First-principles data

r²SCAN gives CrPt (Pmma) (at the lattice parameters of VPt) an average nearest-neighbour interatomic distance of 2.652 Å and an average distance from the Cr site to its 12 nearest neighbors of 2.700 Å.
r2SCAN+D3(BJ) predicts that HfSnSe4 (C2/m) (on the lattice of HfSnS4) has an average nearest-neighbour interatomic distance of 2.634 Å and an average distance from the Se site to its 3 nearest neighbors of 2.648 Å.
HSE06 gives Cs4K2SbP (P-6m2) (+2% uniaxial strain along [0001], other dimensions held) an average nearest-neighbour interatomic distance of 3.686 Å, a minimum first-shell coordination distance d_min of Cs of 3.791 Å and a longest center-to-vertex distance in the Cs coordination polyhedron of 4.121 Å.
HSE06+D3 predicts that C4H8N2O2Se (P-1) (+1% biaxial strain in the (010) plane, other dimensions held) has an average nearest-neighbour interatomic distance of 1.168 Å, a minimum first-shell coordination distance d_min of Se of 1.890 Å and a longest center-to-vertex distance in the Se coordination polyhedron of 1.932 Å.
r²SCAN predicts that ScTi2NbO7 (Cmcm) (at the lattice parameters of Lu2ScNbO7) has an average nearest-neighbour interatomic distance of 1.997 Å and an average distance from the Ti site to its 7 nearest neighbors of 2.295 Å.
HSE06 predicts that SrCu2GeS4 (I-42m) (at the lattice parameters of CaCu2GeS4) has an average nearest-neighbour interatomic distance of 2.317 Å and an average distance from the Sr site to its 4 nearest neighbors of 2.833 Å.
HSE06 gives Li5HCl4 (I4/mmm) (+2% uniaxial strain along [110], other dimensions held) an average nearest-neighbour interatomic distance of 2.305 Å, a minimum first-shell coordination distance d_min of H of 2.052 Å and a longest center-to-vertex distance in the H coordination polyhedron of 2.052 Å.
r²SCAN gives UReB3 (P63/mmc) (uniaxially strained by +2.4% along [11-20], zero transverse strain) an average nearest-neighbour interatomic distance of 2.021 Å, a minimum first-shell coordination distance d_min of B of 1.735 Å and a longest center-to-vertex distance in the B coordination polyhedron of 1.747 Å.
r²SCAN predicts that GaAlTe2 (I4/mcm) (at the lattice parameters of GaAlSe2) has an average nearest-neighbour interatomic distance of 2.704 Å and an average distance from the Te site to its 2 nearest neighbors of 2.573 Å.
HSE06 predicts that post-perovskite MgSiO3 (uniaxially strained by +2.4% along [100], zero transverse strain) has an average nearest-neighbour interatomic distance of 1.850 Å, a minimum first-shell coordination distance d_min of Si of 1.783 Å and a longest center-to-vertex distance in the Si coordination polyhedron of 1.822 Å.
r²SCAN gives In3Ga2As2Sb3 (R3m) (on the lattice of In3Al2As2Sb3) an average nearest-neighbour interatomic distance of 2.660 Å and an average distance from the Ga site to its 4 nearest neighbors of 2.630 Å.
PBEsol predicts that Ru3Co2Ga5 (R-3m) (on the lattice of Ru3Co2Al5) has an average nearest-neighbour interatomic distance of 2.506 Å and an average distance from the Ga site to the atoms in its nearest-neighbour shell of 2.622 Å.
r²SCAN predicts that Cd2Sc3AlO8 (R-3m) (on the lattice of Zn2Sc3AlO8) has an average nearest-neighbour interatomic distance of 1.980 Å and an average distance from the Cd site to its 4 nearest neighbors of 2.105 Å.
r²SCAN predicts that RhAgCu5Al (Pmm2) ([010]–[001] shear strain: +2.25%) has an average nearest-neighbour interatomic distance of 2.535 Å, a minimum first-shell coordination distance d_min of Ag of 2.585 Å and a longest center-to-vertex distance in the Ag coordination polyhedron of 2.728 Å.
PBEsol predicts that SmRhP (I41md) (on the lattice of LaRhP) has an average nearest-neighbour interatomic distance of 2.614 Å and an average distance from the Sm site to its 12 nearest neighbors of 3.132 Å.
r²SCAN predicts that AgNi8In3 (R3m) (under biaxial strain of +1.5% in the (10-10) plane, other dimensions fixed) has an average nearest-neighbour interatomic distance of 2.547 Å, a minimum first-shell coordination distance d_min of Ni of 2.412 Å and a longest center-to-vertex distance in the Ni coordination polyhedron of 2.472 Å.